Calculated properties

Calculations on GaTlSTe (space group P3m1) (biaxial ε$_{∥}$ = +3%, (0001) plane) with rev-vdW-DF2 yield a N(E) within ~0.2 eV of E$_{F}$ of 0.104 states/eV per atom, a strain-induced change in total energy of 8.642 meV atom⁻¹ and an avg. in-plane stress (+ = tension) of 1.579 GPa.

With DFT-PBEsol, we obtain for MgMn4Se2Te3 (space group I-4m2) (spins alternating (100) planes) a largest single-site spin moment (m$_{max}$) of 4.123 μB and a total energy relative to the ferromagnetically initialized calculation of -206.0 meV per Mn atom.

With vdW-DF3-opt1, we obtain for PbLa$_{2}$I$_{2}$ (space group R$\bar{3}$m) (biaxial ε$_{∥}$ = +0.5%, (001) plane) (remark: doubtful: the gap is so narrow that the bands may be inverted) a directional harmonic mean hole mass ⟨1/m$_{h}$*⟩⁻¹ of 0.595 mₑ.

With PET-MAD-S 1.6 (machine-learned potential), we obtain for Ir$_{5}$W (space group Amm2) a mean atomic volume of 14.5 Å^3/atom.